DFT results

Task: estimate the r2SCAN result for an interstitial boron atom in Hf4ScN5 in R-3m, #166 (remark: with one N atom pushed out of its site).
Answer: B binding energy (one added atom) -3.06 eV and change in cell volume induced by one extra boron atom 14.0 Å³

Task: estimate the r2SCAN result for an interstitial boron atom in gadolinium aluminum garnet (GdAG).
Answer: B binding energy (one added atom) -5.70 eV, change in cell volume induced by one extra boron atom 15.4 Å³ and total magnetic moment of the cell with one extra B atom relative to the pristine cell 1 μB

Task: estimate the r2SCAN result for interstitial B in Zr4C3N in R-3m.
Answer: B binding energy (one added atom) -3.09 eV, change in cell volume induced by one extra boron atom 6.4 Å³ and total magnetic moment of the cell with one extra B atom relative to the pristine cell 0.00 μB

Task: estimate the r2SCAN result for an interstitial boron atom in Zr5N2 in C2/c, #15.
Answer: B binding energy (one added atom) 0.66 eV, change in cell volume induced by one extra boron atom 5.1 Å³ and total magnetic moment of the cell with one extra B atom relative to the pristine cell 0.00 μB

Q: What does r2SCAN give for an interstitial boron atom in niobium subcarbide in P-3m1, #164?
A: The B binding energy (one added atom) is 0.60 eV, the change in cell volume induced by one extra boron atom is 5.7 Å³ and the total magnetic moment of the cell with one extra B atom relative to the pristine cell is 0.00 μB.

Q: What does r2SCAN give for interstitial B in alpha-Ta5Si3 in I4/mcm?
A: The B binding energy (one added atom) is -1.76 eV, the change in cell volume induced by one extra boron atom is 7.7 Å³ and the total magnetic moment of the cell with one extra B atom relative to the pristine cell is 0.00 μB.

Task: estimate the r2SCAN result for interstitial B in Ni2Sn in P63/mmc.
Answer: B binding energy (one added atom) -0.72 eV, change in cell volume induced by one extra boron atom 12.1 Å³ and total magnetic moment of the cell with one extra B atom relative to the pristine cell 0.00 μB

Q: What does r2SCAN give for an interstitial boron atom in Hf2CN in R-3m, #166 (remark: with one N atom pushed out of its site, sensitive to the k-mesh)?
A: The B binding energy (one added atom) is -3.75 eV.

Task: estimate the r2SCAN+U result for an interstitial boron atom in Ni4CuLa5Sr5O20 in P1, #1.
Answer: B binding energy (one added atom) 3.77 eV, change in cell volume induced by one extra boron atom 28.4 Å³ and total magnetic moment of the cell with one extra B atom relative to the pristine cell 3 μB

Task: estimate the r2SCAN result for an interstitial boron atom in Zr5O2N5 in C2/m, #12.
Answer: B binding energy (one added atom) -0.98 eV, change in cell volume induced by one extra boron atom 2.9 Å³ and total magnetic moment of the cell with one extra B atom relative to the pristine cell 0.00 μB

Q: What does r2SCAN give for interstitial B in Zr5Al3N in P63/mcm (remark: with a doubt in its output)?
A: The B binding energy (one added atom) is -0.19 eV.

Task: estimate the r2SCAN result for an interstitial boron atom in Ni3Co4 in P63/m, #176.
Answer: B binding energy (one added atom) -0.87 eV, change in cell volume induced by one extra boron atom 8.9 Å³ and total magnetic moment of the cell with one extra B atom relative to the pristine cell -1.19 μB

Q: What does r2SCAN give for interstitial B in keatite (SiO2) in P43212 (remark: with the framework broken)?
A: The B binding energy (one added atom) is -3.68 eV.

Task: estimate the r2SCAN result for interstitial B in Sc5TiN6 in C2/m.
Answer: B binding energy (one added atom) -3.71 eV, change in cell volume induced by one extra boron atom 9.2 Å³ and total magnetic moment of the cell with one extra B atom relative to the pristine cell 0.00 μB

Task: estimate the r2SCAN result for an interstitial boron atom in H-type lanthanum disilicate.
Answer: B binding energy (one added atom) -3.31 eV, change in cell volume induced by one extra boron atom 14.8 Å³ and total magnetic moment of the cell with one extra B atom relative to the pristine cell 1 μB

Q: What does r2SCAN give for a boron interstitial in GaNi9B8 in Cmcm, #63?
A: The B binding energy (one added atom) is -1.61 eV, the change in cell volume induced by one extra boron atom is 7.1 Å³ and the total magnetic moment of the cell with one extra B atom relative to the pristine cell is 0.00 μB.

Q: What does r2SCAN give for an interstitial boron atom in Nb5Ge in Cmmm, #65?
A: The B binding energy (one added atom) is -0.30 eV, the change in cell volume induced by one extra boron atom is 10.9 Å³ and the total magnetic moment of the cell with one extra B atom relative to the pristine cell is 0.00 μB.

Task: estimate the r2SCAN+rVV10 result for an interstitial boron atom in BeCdTe2 in Pna21, #33.
Answer: B binding energy (one added atom) -4.40 eV, change in cell volume induced by one extra boron atom 17.6 Å³ and total magnetic moment of the cell with one extra B atom relative to the pristine cell 1 μB

Q: What does r2SCAN give for an interstitial boron atom in orthorhombic lutetium molybdate?
A: The B binding energy (one added atom) is -1.02 eV, the change in cell volume induced by one extra boron atom is 8.0 Å³ and the total magnetic moment of the cell with one extra B atom relative to the pristine cell is 1 μB.

Q: What does r2SCAN give for an interstitial boron atom in NiAs-type aluminium phosphide in P63/mmc, #194?
A: The B binding energy (one added atom) is -1.02 eV, the change in cell volume induced by one extra boron atom is 14.6 Å³ and the total magnetic moment of the cell with one extra B atom relative to the pristine cell is 0.00 μB.

Task: estimate the r2SCAN result for an interstitial boron atom in Ti5Si in R32, #155.
Answer: B binding energy (one added atom) -0.37 eV, change in cell volume induced by one extra boron atom 18.1 Å³ and total magnetic moment of the cell with one extra B atom relative to the pristine cell 0.00 μB

Q: What does r2SCAN give for an interstitial boron atom in AuPt7 in Fm-3m, #225?
A: The B binding energy (one added atom) is 0.78 eV, the change in cell volume induced by one extra boron atom is 9.2 Å³ and the total magnetic moment of the cell with one extra B atom relative to the pristine cell is 0.00 μB.

Task: estimate the r2SCAN result for an interstitial boron atom in Sc2AsS in R-3m, #166.
Answer: B binding energy (one added atom) -2.72 eV, change in cell volume induced by one extra boron atom 4.1 Å³ and total magnetic moment of the cell with one extra B atom relative to the pristine cell 0.00 μB

Task: estimate the r2SCAN result for an interstitial boron atom in ordered Hf0.5Ti2.5C2 in C2/m, #12.
Answer: B binding energy (one added atom) 1.31 eV, change in cell volume induced by one extra boron atom 4.3 Å³ and total magnetic moment of the cell with one extra B atom relative to the pristine cell 0.00 μB